Simulation summary

compound & symmetry & system & lab value & functional & remark & result \\
\hline
Cu$_{2}$SnSSe$_{2}$ & #36 & - & - & HISS & - & average electron effective mass 0.11 m_e \\
orthorhombic strontium zirconium trioxide & #62 & bismuth substituting for strontium ($\mathrm{Bi_{Sr}}$), 1 in 8 & - & DFT-PBEsol & - & M$_{tot}$ per cell 1 μ_B \\
ScHf2Zn9 & C2/m & - & - & SevenNet-0 (machine-learned potential) & - & min. optical phonon freq. at Γ (imag. as negative) -44.34 cm^-1 \\
CrRh$_{3}$(111) surface & #221 & 4.3 Å film & - & DFT-PBEsol & - & E$_{vac}$ − E$_{F}$ 5.1 eV \\
vanadium aluminium carbide MAX phase & - & yttrium substituting for vanadium ($\mathrm{Y_{V}}$), 1 in 16 & - & optPBE-vdW & - & near-Fermi-level density of states (DOS, window half-width ≈ 0.4 eV) 0.590 states/eV per atom \\
silicon(IV) oxide & #12 & arsenic substituting for oxygen ($\mathrm{As_{O}}$) (site 8 of 8), 1 in 24 & undoped SiO2 (phase not stated): band gap = 9.0 eV (300 K) & SCAN+rVV10 & doubtful & calculated largest energy gap near the Fermi level 2.575 eV \\
ZrTaNb$_{6}$ & #38 & - & - & DFT-PBEsol & - & near-Fermi-level density of states (DOS, window half-width ≈ 0.4 eV) 1.436 states/eV per atom \\
AgCuIn$_{2}$Bi$_{2}$(110) surface & #22 & 7.2 Å film & - & DFT-PBEsol & - & surface energy γ 0.5 J m⁻² \\
ordered AuCuAl$_{1.5}$In$_{0.5}$Te$_{4}$ & #5 & - & - & CAM-B3LYP & - & calculated VBM–CBM gap 3.8 eV \\
triiron silicide(0001) surface & #194 & 4.1 Å film & - & DFT (r2SCAN) & - & near-Fermi-level density of states (DOS, window half-width ≈ 0.2 eV) 1.081 states/eV per atom; spin polarization P close to the Fermi level -51.30 %; max. atomic spin moment m$_{s}$ 2.742 μ_B \\
ordered MnBr$_{0.25}$Cl$_{0.25}$I$_{2.5}$ & #44 & - & - & r²SCAN+rVV10 & - & net magnetic moment μ 1.0 Bohr magnetons per atom \\
VMnRuCo & #216 & - & - & DFT (r2SCAN) & - & lattice parameter a 5.888 Å; theoretical density 8.653 g/cm³; average nearest-neighbor distance 2.549 Å; shortest interatomic distance 2.549 Å \\
LiO$_{2}$Cl & #138 & isolated sheet, 2 layers & - & PBEsol+D3(BJ) & - & directionally averaged hole effective mass (harmonic mean) 3.403 m_e \\
MnPtSe$_{4}$ & #12 & isolated sheet, 1 layer & - & hybrid DFT (HSE06) & not the ground state & max. atomic spin moment m$_{s}$ 3.679 μ_B \\
Mo3Pd2N & P4132 & (001) surface, 10.2 Å film & - & hybrid DFT (HSE06) & doubtful: it includes the strain energy of another functional's geometry & surface energy γ 2.7 J m⁻² \\
CaMn$_{4}$Al$_{8}$ & #71 & neutral aluminum vacancy ($\mathrm{V_{Al}}$) (14-fold site), 26-atom cell & - & DFT (r2SCAN) & - & near-Fermi-level density of states (DOS, window half-width ≈ 0.4 eV) 0.569 states/eV per atom; spin polarization P close to the Fermi level -35.36 %; M$_{tot}$ per cell 21.1 μ_B; max. atomic spin moment m$_{s}$ 2.893 μ_B \\
Hf$_{2}$CoNi$_{6}$ & - & slab model of the (001) surface, about 12 Å thick (on the ordered crystal's own axes), with Pd for the outermost Ni & - & DFT-PBEsol & - & net magnetic moment μ 0.1 Bohr magnetons per atom \\
Hf3SnO8 & P-43m & - & - & DFT (r2SCAN) & - & theoretical density 9.899 g/cm³; average nearest-neighbor distance 2.055 Å; avg. distance from Hf to its 8 NNs 2.199 Å \\
Hf$_{2}$ZrC$_{2}$N & #156 & niobium substituting for hafnium ($\mathrm{Nb_{Hf}}$) (next to 3 C and 3 N), 1 in 8 & - & BEEF-vdW & - & substitution energy E$_{sub}$ 1.3 eV \\
NaAlAsO$_{4}$F & #15 & - & density = 3.92 g/cm³ (durangite, monoclinic, calculated from X-ray cell) & hybrid DFT (HSE06) & - & lattice parameter a 6.611 Å; cell parameter along the b axis 8.519 Å; c-axis lattice parameter 7.057 Å; theoretical density 3.857 g/cm³; average nearest-neighbor distance 1.798 Å; lattice angle β of the conventional cell 115.7 degrees \\
ordered In$_{0.25}$Al$_{0.75}$P$_{0.25}$As$_{0.75}$ & #160 & - & - & DFT (r2SCAN) & - & lattice parameter a 4.057 Å; c-axis lattice parameter 39.70 Å \\
KLiZnTe$_{2}$(100) surface & #119 & 8.7 Å film & - & HSEsol & - & calculated minimum vertical band gap 2.047 eV \\
Ca$_{2}$PdH$_{4}$(100) surface & #139 & 8.8 Å film & - & SCAN & doubtful: it includes the strain energy of another functional's geometry & surface energy γ 1.0 J m⁻² \\
Cu2CdSnTe4 & I-42m & - & - & SCAN0 & doubtful & calculated largest energy gap near the Fermi level 1.299 eV \\